Simulation summary

At the HSE06 level, orthorhombic CeNaP2O7 (Pnma) shows a sizes of the largest moments within atomic spheres (Ce) of 0.94 μB.
According to r2SCAN+U+rVV10, monoclinic TiMn2O6 (C2/m) has a mean Bader basin volume (Mn) of 6.8 Å³, a mean Bader basin volume (Ti) of 6.8 Å³ and a mean Bader basin volume (O) of 12.7 Å³.
According to r2SCAN+rVV10, orthorhombic ThBrCl3 (Cmcm) has a hole mass (along c) of 2.5 m_e, a hole mass (along b) of 6.4 m_e and a hole mass (along a) of 14 m_e.
According to r2SCAN, SrPd2Al (R-3m) has an absorption of a small sphere in water (400 to 700 nm) of 32 μm²/μm³ and an absorption of a small sphere in water (700 to 1350 nm) of 4.8 μm²/μm³.